DFT results

Task: estimate the DFT-HSE06 result for the vacancy-antimony pair (Vac(Ge)–Sb(Ge)) in alpha-germanium (spin-polarized, total moment 1 μB at charge state 0 and 2 μB at charge state -1) (remark: the spin is unsure; depends on the cell's size).
Answer: mass-weighted displacement ΔQ between the charge states (0/-1) 3.63 amu^½ Å and largest displacement of an atom between the charge states (0/-1) 0.18 Å

Task: estimate the transition-state theory on r2SCAN+rVV10 result for the reaction O-H* + IiPr → O* and (IiPr·H)* (IiPr = 1,3-diisopropylimidazol-2-ylidene) on a-Al2O3 slab with 7.2 surface OH per nm² (lateral cell area 2.22 nm², under 10 Pa of gas) (remark: this method missed its lab check on sticking probabilities; no saddle was found; one patch of a glass that a learned potential made; the path is probably at a poor site; the product can fall back, so it assumes a further step that takes 1 s; the slab has a lower form).
Answer: log10 of the net rate per site in s⁻¹, ignoring competing reactions (150 °C) -2.0, log10 of the net rate per site in s⁻¹, ignoring competing reactions (250 °C) -1.5, log10 of the net rate per site in s⁻¹, ignoring competing reactions (350 °C) -1.3 and log10 of the net rate per site in s⁻¹, ignoring competing reactions (450 °C) -2.3

Q: What does ωB97M-V/SMD//B3LYP-D4 with no outer waters give for aqueous-phase [In(C2H6O2)(H2O)5]3+ (octahedral, singlet, ligand bound by 1 alcohol OH, protonated at alcohol O and coordinated alcohol O; ligand, in any protonation state: ethylene glycol)?
A: The Wiberg bond order from In to the ligand's alcohol OH is 0.31, the lowest Wiberg bond order from In to water is 0.33 and the highest Wiberg bond order from In to water is 0.34.

Task: estimate the DFT-PBEsol result for LuCuSb2 (space group P4/nmm) (r2SCAN structure).
Answer: product ρλ of resistivity and mean free path (constant mean free path, along a) 14.2 ×10⁻¹⁶ Ω m², product ρλ of resistivity and mean free path (constant mean free path, along c) 37.4 ×10⁻¹⁶ Ω m² and product ρλ of resistivity and mean free path (constant mean free path, from the conductivity's mean over directions) 17.9 ×10⁻¹⁶ Ω m²

Task: estimate the HISS result for H interstitial in 2:1:3 (In:Ga:Zn) amorphous In-Ga-Zn oxide (sample #2 (162 atoms), Fermi level at the CBM, relative to ½H2) (remark: a learned potential made the glass; not checked against measurements).
Answer: formation energy at the most stable site (charge +1) -0.93 eV and formation energy at the most stable site (charge -1, counting only the hydride at -1) 0.33 eV

Q: What does HSE06 on r2SCAN geometries give for a Ga atom (bonded to 5 O; 3.09 Å from the defect) at an O vacancy holding one H (charge -1; as H on metal; the missing O was bonded to 1 In and 2 Ga; nearest metals Ga at 1.7 Å, In at 1.8 Å, Ga at 2.3 Å, Ga at 3.2 Å and Ga at 3.3 Å) in In-Ga-Zn oxide (amorphous, 1:4:1 metal atomic ratio) (remark: such values missed their lab check; a learned potential made the glass; metals trap two of the electrons, and in HSE06 such forms are almost never as stable as charge +1)?
A: The quadrupole coupling C_Q of ⁷¹Ga is -19.5 MHz.

Task: estimate the harmonic transition-state theory on optB88-vdW//rev-vdW-DF2 result for Al(N(CH3)2)2F(ad) → Al(N(CH3)2)F(ad) + N(CH3)2(ad) on CoAl(110) (Al/Co-terminated) (remark: the same calculation in rev-vdW-DF2 missed its lab check on barriers; the barrier may be far too high, as the path may not begin at the reactant's lowest pose).
Answer: log10 of the forward rate constant in s⁻¹ (200 °C) 5.3, log10 of the forward rate constant in s⁻¹ (300 °C) 6.5, log10 of the forward rate constant in s⁻¹ (400 °C) 7.4, log10 of the backward rate constant in s⁻¹ (300 °C, per site at unit coverages) 7.6 and log10 of the reaction probability per collision from the gas (300 °C) 0.0

Task: estimate the r2SCAN ΔSCF on HSE06 geometries result for an O atom (bonded to 2 Hf at 2.03 to 2.17 Å and 1 Zr at 2.16 Å; 5.7 Å into the orthorhombic Hf0.5Zr0.5O2 from the interface) in a stack of amorphous SiO2 with an orthorhombic Hf0.5Zr0.5O2(100) overlayer (remark: atoms' shifts narrowly missed their lab check; one small model of the interface; the alloy is an ordered stand-in).
Answer: core-level O 1s binding-energy shift (relative to the mean line inside the orthorhombic Hf0.5Zr0.5O2) -0.21 eV

Task: estimate the HSE06 on r2SCAN+rVV10 geometries result for rock salt GaN with Zn on 25% of the cation sites and Nb on 12.5% of the cation sites (stress-free, one quasi-random Ga30Zn12Nb6N48 cell) (remark: this method missed its lab check).
Answer: calculated band gap (counting any defect levels) 2.17 eV

Q: What does HSE06 on r2SCAN geometries give for a Zn atom (bonded to 4 O; 2.99 Å from the defect) at an O vacancy (charge +2; the missing O was bonded to 1 Ga and 2 Zn; nearest metals Zn at 2.4 Å, Ga at 2.5 Å, Zn at 2.7 Å, Zn at 3.0 Å and Zn at 3.4 Å) in amorphous In-Ga-Zn oxide (In:Ga:Zn = 5:1:3) (remark: such values missed their lab check; a learned potential made the glass; includes a lasting rearrangement of the glass)?
A: The quadrupole coupling C_Q of ⁶⁷Zn is 24.0 MHz.

Task: estimate the DFT-r2SCAN result for a Zn atom (with a share of the trapped electrons; neighbours O at 2.00, 2.03 and 2.24 Å; nearest metal Zn at 2.64 Å; 1.71 Å from the defect) at an O vacancy (charge 0; the missing O was bonded to 1 In and 3 Zn; nearest metals Zn at 1.5 Å, Zn at 1.7 Å, Zn at 1.7 Å, Zn at 2.7 Å and In at 3.0 Å) in amorphous indium-zinc oxide (1:1 In:Zn) (remark: not checked against measurements; a learned potential made the glass; it may ionize in a larger cell; includes a lasting rearrangement of the glass; with the core hole its sign may differ).
Answer: initial-state Zn 1s binding-energy shift (relative to its element's mean in the defect-free film) 0.69 eV and initial-state Zn 1s binding-energy shift (relative to the same atom without the defect) 0.70 eV

Q: What does DD-PBE0 on HSE06 geometries give for interstitial P in zinc-blende InP (space group F-43m) (charge +2, spin 1/2, about C3v symmetry, nucleus: In with 5 P at 2.50 to 2.91 Å, 2.91 Å from the atom with the most spin, mean of 3 alike) (remark: this charge is never the stable one)?
A: The net spin on the atom (in its Voronoi cell) is 0.010 electrons.

Task: estimate the HSE06 on r2SCAN geometries result for a Zn atom (bonded to 4 O at 1.88 to 2.06 Å) (the higher in coupling of 2 such) in In-Ga-Zn oxide (amorphous, 2:1:1 metal atomic ratio) (no defects, quench #3) (remark: such values missed their lab check; a learned potential made the glass; the sign means little, as η is near 1).
Answer: quadrupole coupling C_Q of ⁶⁷Zn 21.4 MHz

Task: estimate the ωB97M-V//ωB97X-D3(BJ) result for the gas-phase dissociation HfCl2(NEtMe)⁻ → HfCl(NEtMe)⁻ + Cl (remark: not checked against measurements).
Answer: dissociation energy at 0 K 5.48 eV

Q: What does scalar-relativistic MP2 give for an isolated pair of neutral Ag and Hf atoms (lowest electronic state found, classical scattering by the repulsive part of the potential, by centre-of-mass energy) (remark: not checked against measurements)?
A: The momentum-transfer cross section (at 100 eV) is 4.99 Å² and the momentum-transfer cross section (at 300 eV) is 3.30 Å².

Q: What does ωB97M-V//ωB97X-D3(BJ) give for the gas-phase dissociative ionization e⁻ + TiF(NMe2) → Ti(NMe2)⁺ + F + 2 e⁻ (remark: not checked against measurements)?
A: The thermochemical threshold energy at 0 K is 12.31 eV.